O12SeW3 (R-3) by HSE06 (remark: doubtful: it includes the strain energy of another functional's geometry) -> ΔH_mix relative to WO3 (R-3c) and SeO3 (R-3c) -2.742 meV per atom